First-principles data

| Crystal | Space group | Case | Method | Result | expt. |
|---|---|---|---|---|---|
| Li2ZrN2 | #164 | (0001) facet | r²SCAN | E_surf 0.54 J m⁻² | - |
| LiCu3AlSbO6 | #5 | (13-1) facet | r²SCAN | E_surf 1.02 J m⁻² | - |
| LaGa6 | Cmcm | - | r²SCAN | formation enthalpy -0.42 eV per atom | - |
| Ni4AlGeSi2 | #1 | - | r²SCAN | density 6.97 g/cm³; cohesive energy (E_coh) 4.82 eV per atom; total density of states (TDOS) at E_F 0.338 per eV per atom | - |
| PdPt3Bi4 | P-3m1 | (11-21) surface | PBEsol | vacuum work function 4.30 eV | - |
| Sc7Ni3Zn2 | #12 | - | r²SCAN | density 4.81 g/cm³; decomposition energy ΔE_d (compound minus competing phases) 61 meV/atom; cohesive energy (E_coh) 4.08 eV per atom; total density of states (TDOS) at E_F 0.66 per eV per atom | - |
| Ca2FeAlO5 | #26 | - | r2SCAN+U | elastic shear modulus 82 GPa; E-modulus 207 GPa | Ca2FeAlO5 (Ima2): Young's modulus = 125 GPa |
| LiMgMnIn12Al2As16 | #42 | (100) facet | r2SCAN+rVV10 | E_surf 0.73 J m⁻² | - |